First-principles data

r²SCAN predicts that a Ga atom (bonded to 4 O; 2.47 Å from the defect) at an O vacancy holding two H (charge +2; as one H on metal and a hydroxyl; the missing O was bonded to 4 Zn; nearest metals Zn at 1.9 Å, Zn at 1.9 Å, Zn at 2.0 Å, Zn at 2.0 Å and Ga at 3.6 Å) in amorphous InGaZnO_x (In/Ga/Zn molar ratio 5/1/6) (remark: such values missed their lab check; a learned potential made the glass) has a ⁷¹Ga quadrupolar coupling constant C_Q of -11.8 MHz and an electric-field-gradient (EFG) asymmetry η of 0.60.
r2SCAN+rVV10 gives the reaction La-O-H* + Sn(NMe2)4 → La-O-Sn(NMe2)3* + HNMe2 (next cycle's ligand exchange; following O-H* + LaCp3 → O-La(C5H5)2* + CpH and then O-La(C5H5)2* + H2O → O-La(C5H5)(OH)* + CpH and then O-La(C5H5)(OH)* + H2O → O-La(OH)2* + CpH; the grafted La is bonded to two O and two OH of the surface) on (101)-oriented alpha-cristobalite SiO2 with a silanol number of 4.9 OH/nm2 (all single silanols) (1.63 nm² supercell) (remark: the reference surface relaxed to a lower form; the starting fragment isn't quite the equation's) an energy of the slab's highest occupied state with respect to vacuum after reaction and desorption of any gaseous byproduct of -5.06 eV, a slab ε_LUMO referenced to the vacuum level (after the step, any evolved gas removed) of -1.67 eV and a Δμz per cell (z outward, surface after the step minus surface before, any gaseous product removed) of 0.57 e Å.
r2SCAN+rVV10 predicts that the reaction O-H* + (O)2HfCl2* → (O)3HfCl* + HCl (later ligand exchange; following O-H* + HfCl4 → O-HfCl3* + HCl and then O-H* + O-HfCl3* → (O)2HfCl2* + HCl; the grafted Hf is bonded to two O and one OH of the surface) on α-Al2O3(0001), hydroxylated, 15.3 bridging OH groups/nm² (1.37 nm² surface cell) (remark: not checked against measurements) has an E_rxn to the isolated products, best site sampled of 1.56 eV.
HSE predicts that substitutional nitrogen on the oxygen site paired with an indium-site vacancy in bixbyite In2O3 (Ia-3) (charge 0, spin 1, on the In site with 6 O at a mean 2.19 Å, about C1 symmetry, nucleus: In with 5 O at 2.09 to 2.18 Å, 3.47 Å from the atom with the most spin) (remark: the isotropic part lacks core polarization) has an isotropic hyperfine coupling constant a_iso for ¹¹⁵In of 9.78 MHz and an axial hyperfine parameter b for indium-115 (with A∥ = a + 2b) of 2.91 MHz.
transition-state theory on rev-vdW-DF2 with r2SCAN+rVV10's prefactor gives a single Ni adatom on one-layer MoSe2 (remark: the same calculation in r2SCAN+rVV10 missed its lab check on barriers) a jump rate per path along the easiest diffusion direction at 25 °C of 0.0068 s⁻¹, a jump rate per path along the easiest diffusion direction at 100 °C of 6.7 s⁻¹, a jump rate per path along the easiest diffusion direction at 250 °C of 18000 s⁻¹ and a jump rate per path along the easiest diffusion direction at 400 °C of 1.4e+06 s⁻¹.
rev-vdW-DF2 predicts that the reaction CH3CH2I* → C2H5* + I* on Mo(110) precovered with 2.9 (CH3)3CN per nm² (1.75 nm² cell) (remark: this method missed its lab check on clean surfaces' barriers) has a forward activation barrier from the adsorbed reactant of 0.31 eV and a reverse activation energy relative to the separately adsorbed products of 2.35 eV.
RPBE//r2SCAN+rVV10 gives the removal of one surface atom as NH3(g) on β-Si3N4(10-10) with 13.6 × 10¹⁴ H atoms/cm² adsorbed on the previously clean surface (1.32 nm² surface cell) (remark: not checked against measurements; a rebuilt layer, which a real surface needn't reach; an upper bound) an E_rem, lowest value among the sites found, any ligands sourced from the surface of 0.07 eV.
rev-vdW-DF2 gives Si-terminated HfSi(210) (lattice constants b < c < a) with adsorbed OH (remark: this method missed its lab check) an E_f (vs. H2O(g), H2(g)) of -1.27 eV.
r2SCAN+rVV10//rev-vdW-DF2 predicts that Pt(CH3)2(CO)/Pt(111) (remark: the same calculation in rev-vdW-DF2 missed its lab check) has a formation energy (reference phases: Pt(s), CH4(g), H2O(g), H2(g)) of 2.47 eV.
r2SCAN+rVV10 with HSE06 band edges gives Bi on Se's site in GeAsSe (Pnna) (in the growth that favours it most, with chemical potentials relative to the elements of -0.35 eV for Bi and -0.5 eV for Se) (remark: not converged with the cell's size; not checked against measurements) an energy of formation for net charge +3 with the electron chemical potential at the VBM of 0.84 eV, an energy of formation for net charge +1 with the electron chemical potential at the VBM of 0.71 eV, an energy of formation for net charge 0 with the electron chemical potential at the VBM of 1.42 eV, an energy of formation for net charge -1 with the electron chemical potential at the VBM of 2.88 eV and a ΔHf (EF = E_VBM + Eg/2) of 1.42 eV.
r²SCAN gives an O atom (bonded to 3 Ga at 1.86 to 1.95 Å) in amorphous InGaZnO_x (In/Ga/Zn molar ratio 1/4/1) (quenched sample no. 8, free of defects) (remark: such values missed their lab check; a learned potential made the glass) a ¹⁷O quadrupole coupling constant (C_Q) of 6.08 MHz and an electric-field-gradient (EFG) asymmetry η of 0.16.
G0W0@ωB97X-D3(BJ)//ωB97X-D3(BJ) gives gaseous GaH2(OMe) (name: dihydrido(methoxo)gallium) an ionization energy of occupied level 1, counted from the highest, degenerate levels grouped of 10.5 eV.
HSE gives fluorine incorporated in place of oxygen in an amorphous oxide of In, Ga and Zn in the atomic ratio 4:1:1 (average over sites) (remark: a learned potential made the glass; not checked against measurements; a lower hop is often missed; one hop doesn't show how mobile it is) a minimum Ea for a single F hop (q = +1) of 1.63 eV.
PBEsol on r2SCAN geometries gives Os on N's site in Ti2AlN (P63/mmc) (remark: not checked against measurements) a defect formation energy of dissolved Os, chemical potentials set by bulk Os and N2 of 8.93 eV.
HSE predicts that a potassium interstitial in beta-SiC (minimum-energy geometry along the jump path) (remark: not checked against measurements) has a P_min (q = +1, EF at VBM), lowest principal value of the elastic dipole tensor Pij (P > 0 for expansion) of 11.2 eV, a middle of the three eigenvalues of the elastic dipole P, charge state q = +1, Fermi level pinned at the VBM, P > 0 for expansion of 11.2 eV and a largest principal value of the elastic dipole tensor in charge state +1 with the Fermi level at the VBM (positive for lattice expansion) of 62.5 eV.
r²SCAN gives substitutional barium on the hafnium site paired with substitutional sulfur on the oxygen site in monoclinic HfO2 (charge +2, on the O site with 3 Hf at 2.04 to 2.14 Å, atom: O with 1 S at 1.65 Å, 2 Hf at 2.13 to 2.31 Å and 1 Ba at 2.57 Å, 1.6 Å from the defect) a ground-state Bader charge of O of -1.27 e and a defect-induced change in the Bader charge on oxygen of 0.02 e.
r²SCAN gives dissolved Cd in RuSi (Pm-3m) (rich limits set by the pure elements or spontaneous vacancies, ignoring other compounds) (remark: this method missed its lab check; may not be converged with the cell's size; this route is in doubt) an activation energy for Ru-vacancy-mediated diffusion at equilibrium under Ru-rich conditions, referenced to the most stable site of 6.65 eV, an activation energy for Si-vacancy-mediated diffusion at equilibrium under Ru-rich conditions, referenced to the most stable site of 2.47 eV, an activation energy for Ru-vacancy-mediated diffusion at equilibrium under Si-rich conditions, referenced to the most stable site of 5.84 eV and an activation energy for Si-vacancy-mediated diffusion at equilibrium under Si-rich conditions, referenced to the most stable site of 2.74 eV.
r²SCAN gives an O atom (bonded to 2 In and 1 Ga; 2.73 Å from the defect) at an O vacancy holding two H (charge 0; as two H on metals; the missing O was bonded to 2 In and 2 Ga; nearest metals Ga at 1.6 Å, Ga at 1.9 Å, In at 2.9 Å, In at 3.4 Å and In at 3.5 Å) in amorphous In-Ga-Zn oxide (In:Ga:Zn = 3:2:1) (remark: not checked against measurements; a learned potential made the glass; includes a lasting rearrangement of the glass; with the core hole its sign may differ) an O 1s binding energy shift without final-state effects, relative to the O average in the defect-free film of 0.16 eV and an O 1s binding energy shift without final-state effects, relative to the same atom in the absence of the defect of 0.12 eV.
HSE06 on r2SCAN geometries predicts that an In atom (neighbours O at 2.04, 2.11, 2.16 and 2.51 Å; nearest metal Zn at 3.05 Å; 1.94 Å from the defect) with the most spin in its sphere at an O vacancy with one H 4.1 Å away (charge 0; as H on metal; the missing O was bonded to 2 In and 1 Zn; the metals nearest to the vacant site are In at 1.8 Å, In at 1.9 Å, Zn at 2.2 Å, Zn at 2.5 Å and In at 3.5 Å) in low-density a-InGaZnO4 (ρ = 5.24 g/cm³) (remark: not checked against measurements; a learned potential made the glass; this method's Ga and In couplings were 30 to 70% too small in two measured radicals; the isotropic part lacks core polarization; this form is never the stable one in HSE06) has an isotropic hyperfine constant A_iso of ¹¹⁵In of 2823 MHz, a ¹¹⁵In hyperfine coupling tensor principal component (smallest in magnitude) of 2742 MHz, a principal ¹¹⁵In hyperfine coupling constant of intermediate magnitude of 2746 MHz and a ¹¹⁵In HFCC (largest-magnitude principal component) of 2981 MHz.
transition-state theory with Eckart tunneling on PBE0-D3(BJ)//ωB97X-D3(BJ) predicts that the homogeneous gas-phase ligand metathesis Ga(C2H5)3 + SiH3N(CH3)2 → Ga(N(CH3)2)(C2H5)2 + SiH3CH2CH3 (remark: not checked against measurements) has a log10(k∞/cm³ molecule⁻¹ s⁻¹) at 100 °C of -24.2, a log10(k∞/cm³ molecule⁻¹ s⁻¹) at 200 °C of -22.6, a log10(k∞/cm³ molecule⁻¹ s⁻¹) at 300 °C of -21.5 and a log10(k∞/cm³ molecule⁻¹ s⁻¹) at 400 °C of -20.7.
r2SCAN+rVV10 gives a T-phase (P42/nmc) HfO2 (101) film with 6 layers of metal ions and vacuum on both sides (indexed on a 3.6 × 3.6 × 5.2 Å cell, with 2 H2O taken up on each face, doped with 1 Al for Hf and 1 interstitial H per 45 Å² cell, dopants in the middle layers) (remark: not checked against measurements; the doped film is only metastable) an average effective coordination number of Al of 5.8, an average nearest-neighbor bond length of Al of 1.929 Å, an average net Bader charge per Al atom of 2.52 e, a minimum Al–H distance of 2.19 Å and a bond-vector change averaged over bonds far from the dopants of 0.10 Å.
r2SCAN-D4//ωB97X-D3(BJ) predicts that the gas-phase dissociative electron attachment e⁻ + CrO2(NEtMe)2 → CrO2(NEtMe) + NEtMe⁻ (remark: not checked against measurements; the double hybrid and the other functionals disagree) has a thermodynamic energy threshold E_thr at 0 K of 2.04 eV.
LC-ωPBE-D3(BJ)/SMD//B3LYP-D4 gives the aqueous oxidation of the Si-Si bond of SiH(NH2)2-SiH3 (a cluster model of silicon-rich nitride) by H2O2 (3 more waters included explicitly, 1 mol dm⁻³ etchant, oxidation proceeds stepwise) (remark: this method missed its lab check; the change with temperature is unreliable; rough, as its top isn't a saddle) a decadic logarithm of the Eyring–Polanyi rate per bond in s⁻¹ at 80 °C with etchant at 1 mol dm⁻³ of 3.0.
HSE predicts that substitutional cadmium on the gallium site paired with substitutional sulfur on the nitrogen site in GaN (charge +1, spin 1/2, about C1 symmetry, nucleus: S with 3 Ga at 2.22 to 2.24 Å and 1 Cd at 2.40 Å, part of the defect, 3.48 Å from the atom with the most spin) (remark: the isotropic part lacks core polarization) has a smallest-magnitude principal component of A(³³S) of -3.47 MHz, a principal component of A(³³S) with the second-largest magnitude of -3.85 MHz and a ³³S HFC tensor principal component (largest in magnitude) of 4.64 MHz.